Computed values

crystal & symmetry & case & method & remark & result \\
\hline
zinc-blende gallium arsenide & #216 & Pt replacing Ga, charge 0, spin 3/2, about Td symmetry, nucleus: As with 1 Pt at 2.44 Å and 3 Ga at 2.45 to 2.46 Å, 2.44 Å from the atom with the most spin, mean of 4 alike & DFT-HSE06 & the ground state is unsure; the isotropic part lacks core polarization; in a test radical the isotropic part was over 25% off the all-electron value & principal HFCC A(⁷⁵As), smallest in magnitude 42.1 MHz; ⁷⁵As hyperfine principal component A_2 (ordered by magnitude) 42.1 MHz; ⁷⁵As principal hyperfine coupling constant of largest magnitude 109 MHz \\
Y-doped wurtzite Al0.67Sc0.33N with Y on 16.7% of cation sites & - & uniform switching path through layered-hexagonal, (0001) film, ε_biax = -2%, one quasirandom Al24Sc16Y8N48 cell & DFT-r2SCAN & - & spontaneous polarization P_s (half the switched charge along c) 105.5 μC/cm2 \\
activated complex in the gas-phase protolytic reaction between Co(CH2CHCH2)(CO)3 and H2O2 that yields Co(OOH)(CO)3 and CH3CHCH2 & - & triplet pathway & ωB97X-D3(BJ) & - & H-C distance (forming bond) 1.40 Å; Mayer bond order of the incipient H···C bond 0.53 \\
a Si dangling bond (backed by two O and one Si) near the interface of SiO2 on Si(111) & - & 1.4 Å into the amorphous SiO2 from interface 1, total charge 0, reaction: Si• + HCl → Si-Cl + H & HISS & one path at one site in one model; the released atom ends up bonded, not free; an end point may not be fully relaxed; the path dips below its start; not checked against measurements & reaction energy (negative = exothermic) -1.34 eV \\